Simulation summary

1. reaction Ni(CH2CHCH2)(Cp)* → Ni(CH2CHCH2)* + (Cp)* on Al/Ni-terminated NiAl(110): rev-vdW-DF2 (remark: this method missed its lab check; the saddle is mainly another motion than the bond's breaking) intrinsic activation energy of the surface step, from the adsorbed reactant 1.27 eV, TS energy vs. gas-phase reactant 0.66 eV
2. elementary step Ru(C2H5)Cl(CO)3* + * → Ru(C2H4)Cl(CO)3* + H* on Ru(0001): r²SCAN+rVV10//rev-vdW-DF2 (remark: the same calculation in rev-vdW-DF2 missed its lab check; a ligand is bound by another atom than usual; further bonds break past the saddle) intrinsic activation energy of the surface step, from the adsorbed reactant 0.99 eV
3. Nb(N(CH3)2)5* → Nb(N(CH3)2)4* + N(CH3)2* on the Si-terminated NbSi2(10-12) surface: optB88-vdW//rev-vdW-DF2 (remark: the same calculation in rev-vdW-DF2 missed its lab check; an earlier saddle may be higher) intrinsic activation energy of the surface step, from the adsorbed reactant 0.28 eV, TS energy vs. gas-phase reactant -0.89 eV
4. elementary step Ta(NH3)Br(ad) → TaBr(ad) + NH3(ad) on ε-TaN(10-11) terminated by N atoms: r²SCAN+rVV10//rev-vdW-DF2 (remark: the same calculation in rev-vdW-DF2 missed its lab check; the barrier may be too low, as DFT didn't follow the whole path; the saddle is mainly another motion than the bond's breaking) intrinsic activation energy of the surface step, from the adsorbed reactant 0.35 eV
5. SiH3I* → SiH3* + I* on Si-terminated C54-TiSi2(111) (15.4 preadsorbed Si/nm²), 1.36 nm² of surface per periodic cell: optB88-vdW//rev-vdW-DF2 (remark: the same calculation in rev-vdW-DF2 missed its lab check on clean surfaces' barriers; the surface itself rearranges; the layer is metastable) intrinsic activation energy of the surface step, from the adsorbed reactant 0.49 eV, TS energy vs. gas-phase reactant -0.09 eV
6. CHOH(ads) → CH(ads) + OH(ads) on mixed-terminated (Al/Ir) IrAl(110): RPBE//rev-vdW-DF2 intrinsic activation energy of the surface step, from the adsorbed reactant 0.56 eV
7. transfer of CH3CH(CH2)CH3 from adsorbed Al(CH3CH(CH2)CH3)F to the Al-terminated Al3Ti(110) surface leaving adsorbed AlF: RPBE//rev-vdW-DF2 (remark: the top lies below the separated reactants or products) intrinsic activation energy of the surface step, from the adsorbed reactant 0.51 eV
8. dissociation of adsorbed cyclo[CH(O)CHCHCHCHCH] into cyclo[CCHCH(O)CHCHCH]* and H* on Mo(321): r²SCAN+rVV10//rev-vdW-DF2 (remark: the same calculation in rev-vdW-DF2 missed its lab check) intrinsic activation energy of the surface step, from the adsorbed reactant 1.21 eV
9. elementary step CH3Cl* + * → CH3* + Cl* on W(110): rev-vdW-DF2 (remark: this method missed its lab check; a structure isn't fully relaxed) intrinsic activation energy of the surface step, from the adsorbed reactant 0.34 eV, TS energy vs. gas-phase reactant -0.32 eV
10. elementary step *HI → *H + *I on the Si-terminated tetragonal MoSi2(112) surface: RPBE//rev-vdW-DF2 intrinsic activation energy of the surface step, from the adsorbed reactant 0.14 eV, TS energy vs. gas-phase reactant 0.20 eV
11. reaction chd* → cyclo[CH2CHCHCHCHCH]* + H* on N/Ti-terminated TiN(100), chd: 1,3-cyclohexadiene: rev-vdW-DF2 (remark: this method missed its lab check) intrinsic activation energy of the surface step, from the adsorbed reactant 1.03 eV, TS energy vs. gas-phase reactant 0.24 eV
12. dissociation of cyclo[C(CH2CH3)CH2CH2CH2CH]* into cyclo[C(CH2CH3)CH2CH2CHCH]* and H* on the Ni-terminated (100) slab of δ-Ni2Si (b < a < c): rev-vdW-DF2 (remark: this method missed its lab check) intrinsic activation energy of the surface step, from the adsorbed reactant 0.84 eV, TS energy vs. gas-phase reactant -0.80 eV
13. the reaction CH3C(CH2)NC* → CH3C(CH)NC* + H* on Ni(111): r²SCAN+rVV10//rev-vdW-DF2 (remark: the same calculation in rev-vdW-DF2 missed its lab check) intrinsic activation energy of the surface step, from the adsorbed reactant 0.71 eV
14. SiCl2N(CH3)2(a) → N(CH3)2(a) + SiCl2(a) at the Si-terminated WSi2(112) surface, tetragonal polymorph: rev-vdW-DF2 (remark: this method missed its lab check) intrinsic activation energy of the surface step, from the adsorbed reactant 0.30 eV
15. H transfer from adsorbed cyclo[CH2CH2CH2CHCHCH] to the Rh(211) surface to form adsorbed chd, chd: 1,3-cyclohexadiene: rev-vdW-DF2 (remark: this method missed its lab check) intrinsic activation energy of the surface step, from the adsorbed reactant 0.30 eV
16. the reaction Co(CH2CHCH2)(CO)* → Co(CH2CHCH2)* + CO* on Co(0001): RPBE//rev-vdW-DF2 intrinsic activation energy of the surface step, from the adsorbed reactant 0.12 eV
17. the reaction chain-C6* → 2 CCC* on Al-terminated Al3Ta(110), chain-C6: a chain of bare carbon atoms: rev-vdW-DF2 (remark: this method missed its lab check) intrinsic activation energy of the surface step, from the adsorbed reactant 1.07 eV
18. cleavage of hydrogen from surface-bound CH2NH2, with CHNH2 and H both staying adsorbed, on TaSi2(10-12) terminated by silicon: optB88-vdW//rev-vdW-DF2 (remark: the same calculation in rev-vdW-DF2 missed its lab check) intrinsic activation energy of the surface step, from the adsorbed reactant 1.33 eV
19. the reaction Mo(NH3)(OH)* → Mo(NH2)(OH)* + H* on Mo/N-terminated β-Mo2N(001): optB88-vdW//rev-vdW-DF2 (remark: the same calculation in rev-vdW-DF2 missed its lab check) intrinsic activation energy of the surface step, from the adsorbed reactant 0.62 eV
20. elementary step AlH(CH3)2* → AlH(CH3)* + CH3* over the Al termination of RuAl(100) in the presence of preadsorbed ruthenium (22.3 atoms/nm²), 1.07 nm² of surface per periodic cell: optB88-vdW//rev-vdW-DF2 (remark: the same calculation in rev-vdW-DF2 missed its lab check on clean surfaces' barriers; a bond is so stretched that an adsorbate may be little more than its pieces; the program warned about an electronic state; an adsorbed state may be short-lived; it may split as it lands; the barrier may be far too high, as the path may not begin at the reactant's lowest pose; the layer is metastable; further bonds break past the saddle) intrinsic activation energy of the surface step, from the adsorbed reactant 0.35 eV
21. surface reaction CH3N(CH3)CH2CNCH3_ads → CH3NCCH2_ads + N(CH3)2_ads on CoSi2(111), Si termination: rev-vdW-DF2 (remark: this method missed its lab check) intrinsic activation energy of the surface step, from the adsorbed reactant 0.78 eV
22. reaction Rh(C2H4)(Cp)* → Rh(C2H4)* + (Cp)* on Al/Rh-terminated RhAl(110): optB88-vdW//rev-vdW-DF2 (remark: the same calculation in rev-vdW-DF2 missed its lab check) intrinsic activation energy of the surface step, from the adsorbed reactant 0.30 eV
23. SiH3CH2CHCH2(ads) → CH2CHCH2(ads) + SiH3(ads) on mixed-terminated (Ni/Si) NiSi(111): rev-vdW-DF2 (remark: this method missed its lab check; a much lower path may exist) intrinsic activation energy of the surface step, from the adsorbed reactant 1.54 eV, TS energy vs. gas-phase reactant -0.19 eV
24. cyclo[CH(SiCl3)CHCHCHCH]_ads → cyclo[CH(SiCl2)CHCHCHCH]_ads + Cl_ads at the Co/Si-terminated CoSi(100) surface: optB88-vdW//rev-vdW-DF2 (remark: the same calculation in rev-vdW-DF2 missed its lab check; DFT didn't follow the whole path) intrinsic activation energy of the surface step, from the adsorbed reactant 0.76 eV, TS energy vs. gas-phase reactant -0.82 eV
25. splitting of a C6 chain into CCCCC and a single carbon atom (all adsorbed) on the silicon-terminated (110) face of Mo3Si, chain-C6: a chain of bare carbon atoms: r²SCAN+rVV10//rev-vdW-DF2 (remark: the same calculation in rev-vdW-DF2 missed its lab check) intrinsic activation energy of the surface step, from the adsorbed reactant 1.05 eV
26. I abstraction from adsorbed cyclo[CH(SiI3)CHCHCHCH] giving adsorbed cyclo[CH(SiI2)CHCHCHCH] and adsorbed I on Ru/Si-terminated CsCl-type RuSi(110): RPBE//rev-vdW-DF2 intrinsic activation energy of the surface step, from the adsorbed reactant 0.83 eV, TS energy vs. gas-phase reactant 0.87 eV
27. the reaction CHC(O)O* → CHCO* + O* on Cu(111): rev-vdW-DF2 (remark: this method missed its lab check) intrinsic activation energy of the surface step, from the adsorbed reactant 0.39 eV
28. the reaction CH3N(CH3)CH2CHN(CH2)CH3* → CH3N(CH3)CH2CN(CH2)CH3* + H* on Al/Co-terminated CoAl(110): RPBE//rev-vdW-DF2 intrinsic activation energy of the surface step, from the adsorbed reactant 0.75 eV
29. CH3NC(CH2)NCH2* → CH3NCCH2* + CH2N* step on Si-terminated RhSi(011), MnP prototype, with b < a < c: RPBE//rev-vdW-DF2 intrinsic activation energy of the surface step, from the adsorbed reactant 0.62 eV
30. BF* → B* + F* on Ir(111): RPBE//rev-vdW-DF2 intrinsic activation energy of the surface step, from the adsorbed reactant 2.81 eV
31. reaction AlH3(N(CH3)3)* → AlH3* + N(CH3)3* on Al/Sc-terminated Al3Sc(111) precovered with 10.3 Sc per nm², 1.16 nm² of surface per periodic cell: rev-vdW-DF2 (remark: this method missed its lab check on clean surfaces' barriers; it may split as it lands; further bonds break past the saddle) intrinsic activation energy of the surface step, from the adsorbed reactant 0.55 eV
32. reaction Cu(acac)2* → Cu(CH3C(O)CHC(CH2)O)(acac)* + H* on Al-terminated θ-CuAl2(001) precovered with 1.1 acac per nm², 1.83 nm² cell, acac: acetylacetonate: optB88-vdW//rev-vdW-DF2 (remark: the same calculation in rev-vdW-DF2 missed its lab check on clean surfaces' barriers; it may split as it lands) intrinsic activation energy of the surface step, from the adsorbed reactant 0.87 eV